DFT results

Compound & Case & Functional & Remark & Result \\
\hline
N diffusion into the Cu(100) surface & 1.7 N atoms/nm², from its most stable site up to 2.15 Å deep to that 2.15 to 4.3 Å deep & RPBE on rescaled rev-vdW-DF2 geometries & - & energy barrier for the entire pathway, neglecting zero-point vibrational energy 0.48 eV \\
amorphous HfO2 & reaction Hf-O + H2 → Hf-H + H-O of one molecule with one Hf-O bond, at one 1.92 Å bond picked for a low transition state, with the attacked Hf bonded to 7 O, and the leaving O to 2 Hf at an angle of 113° to the bond & r²SCAN+rVV10 & a learned potential made the glass; other bonds change too; the attacked bond doesn't fully break & ZPE(products) − ZPE(free reactant molecule) − ZPE(empty glass) 0.24 eV \\